Within PBEsol+DMFT, rhombohedral Fe$_3$CoSi$_4$ in R3, rhombohedral is found to have a max. long-lived d moment (PM state) of 0.391 Bohr magnetons and a max. d-shell μ$_{inst}$ of 1.633 Bohr magnetons.

Within PBEsol+DMFT, triclinic potassium manganese trichloride in P$\bar{1}$, triclinic is found to have a max. long-lived d moment (PM state) of 4.849 Bohr magnetons and a max. d-shell μ$_{inst}$ of 4.864 Bohr magnetons.

a hexagonal molybdenum monoarsenide(11$\bar{2}$0) slab in P$\bar{6}$m2, hexagonal (6.6 Å film) was studied in PBEsol+DMFT, where its max. long-lived d moment (PM state) equals 0.589 Bohr magnetons, its max. d-shell μ$_{inst}$ equals 1.934 Bohr magnetons and its QP mass enhancement equals 1.379.

Mg3NiO4 in Cmmm was studied in PBEsol+DMFT, where its max. long-lived d moment (PM state) equals 1.886 Bohr magnetons and its max. d-shell μ$_{inst}$ equals 1.914 Bohr magnetons.

A titanium dopant on a zinc site (Ti$_\text{Zn}$) (site 3 of 8) in trigonal zinc monosulfide in P3m1, trigonal (1 in 24) was studied in PBEsol+DMFT, where its max. long-lived d moment (PM state) equals 1.905 Bohr magnetons and its max. d-shell μ$_{inst}$ equals 2.089 Bohr magnetons.

A vanadium dopant on a tin site (6-fold site) in hexagonal Pt$_2$Sn$_3$ in P6$_3$/mmc, hexagonal (5.56% V) was studied in PBEsol+DMFT, where its max. long-lived d moment (PM state) equals 2.902 Bohr magnetons and its max. d-shell μ$_{inst}$ equals 3.160 Bohr magnetons.

Within PBEsol+DMFT, a nickel dopant on a copper site (Ni$_\text{Cu}$) (2-fold site) in triclinic copper antimony disulphide in P$\bar{1}$, triclinic (1 in 8) is found to have a max. long-lived d moment (PM state) of 0.745 Bohr magnetons and a max. d-shell μ$_{inst}$ of 0.997 Bohr magnetons.

Within PBEsol+DMFT, trigonal BaSrTiMnSe$_6$ in P3m1, trigonal is found to have a max. long-lived d moment (PM state) of 2.973 Bohr magnetons and a max. d-shell μ$_{inst}$ of 3.240 Bohr magnetons.

orthorhombic Ir$_3$CoSi$_2$ in Pmc2$_1$, orthorhombic was studied in PBEsol+DMFT, where its max. long-lived d moment (PM state) equals 0.386 Bohr magnetons, its max. d-shell μ$_{inst}$ equals 1.442 Bohr magnetons and its QP mass enhancement equals 1.376.

Within PBEsol+DMFT, monoclinic Ta$_2$NbTe$_4$ in Pm, monoclinic is found to have a max. long-lived d moment (PM state) of 0.118 Bohr magnetons, a max. d-shell μ$_{inst}$ of 1.712 Bohr magnetons and a QP mass enhancement of 1.039.

Within PBEsol+DMFT, a molybdenum dopant on an indium site (Mo$_\text{In}$) in trigonal InSiTe$_3$ in P$\bar{3}$1m, trigonal (1 in 6) is found to have a max. long-lived d moment (PM state) of 2.762 Bohr magnetons and a max. d-shell μ$_{inst}$ of 3.048 Bohr magnetons.

Within PBEsol+DMFT, trigonal HfNb$_2$VN$_4$ in P3m1, trigonal is found to have a max. long-lived d moment (PM state) of 0.176 Bohr magnetons, a max. d-shell μ$_{inst}$ of 1.729 Bohr magnetons and a QP mass enhancement of 1.167.

Within PBEsol+DMFT, orthorhombic Ni$_3$SnSe$_4$ in Amm2, orthorhombic is found to have a max. long-lived d moment (PM state) of 0.423 Bohr magnetons, a max. d-shell μ$_{inst}$ of 1.072 Bohr magnetons and a QP mass enhancement of 2.117.

The neutral boron vacancy (V$_\text{B}$) (10-fold site) in monoclinic Co$_4$B$_3$ in C2/c, monoclinic (42-atom cell) was studied in PBEsol+DMFT, where its max. long-lived d moment (PM state) equals 0.506 Bohr magnetons and its max. d-shell μ$_{inst}$ equals 1.492 Bohr magnetons.

hexagonal Co$_2$Ni$_2$InSb in P$\bar{6}$m2, hexagonal was studied in PBEsol+DMFT (remark: not the ground state), where its max. long-lived d moment (PM state) equals 0.700 Bohr magnetons and its max. d-shell μ$_{inst}$ equals 1.527 Bohr magnetons.

Within PBEsol+DMFT, an orthorhombic CoPt$_2$Ni(110) slab in Pmm2, orthorhombic (6.5 Å film) is found to have a max. long-lived d moment (PM state) of 1.731 Bohr magnetons and a max. d-shell μ$_{inst}$ of 1.980 Bohr magnetons.

Within PBEsol+DMFT, an orthorhombic CrAsTe(100) slab in Pca2$_1$, orthorhombic (12.6 Å film) is found to have a max. long-lived d moment (PM state) of 3.564 Bohr magnetons and a max. d-shell μ$_{inst}$ of 3.752 Bohr magnetons.

A manganese dopant on a copper site (Mn$_\text{Cu}$) in stannite Cu$_2$HgGeS$_4$ in I$\bar{4}$2m, tetragonal (1 in 8) was studied in PBEsol+DMFT, where its max. long-lived d moment (PM state) equals 4.752 Bohr magnetons and its max. d-shell μ$_{inst}$ equals 4.779 Bohr magnetons.

monoclinic Nb$_4$MnRuIr$_6$ in C2/m, monoclinic was studied in PBEsol+DMFT, where its max. long-lived d moment (PM state) equals 2.000 Bohr magnetons and its max. d-shell μ$_{inst}$ equals 2.721 Bohr magnetons.

Within PBEsol+DMFT, a lithium dopant on a titanium site (Li$_\text{Ti}$) in B2 TiCo in Pm$\bar{3}$m, cubic (1 in 16) is found to have a max. long-lived d moment (PM state) of 0.508 Bohr magnetons and a max. d-shell μ$_{inst}$ of 1.625 Bohr magnetons.

a hexagonal NiSn$_3$(0001) slab in P6$_3$/m, hexagonal (4.0 Å film) was studied in PBEsol+DMFT, where its max. long-lived d moment (PM state) equals 0.082 Bohr magnetons, its max. d-shell μ$_{inst}$ equals 0.979 Bohr magnetons and its QP mass enhancement equals 1.091.

Within PBEsol+DMFT, ErMnO3 in Pnma is found to have a max. long-lived d moment (PM state) of 3.778 Bohr magnetons and a max. d-shell μ$_{inst}$ of 3.920 Bohr magnetons.

Within PBEsol+DMFT, Nb substituting for Ta in TaTe4 in P4/mcc (1 in 8) is found to have a max. long-lived d moment (PM state) of 0.087 Bohr magnetons and a max. d-shell μ$_{inst}$ of 1.723 Bohr magnetons.

tetragonal Ti$_3$Pd$_5$ in P4/mmm, tetragonal was studied in PBEsol+DMFT, where its max. long-lived d moment (PM state) equals 0.186 Bohr magnetons and its max. d-shell μ$_{inst}$ equals 1.609 Bohr magnetons.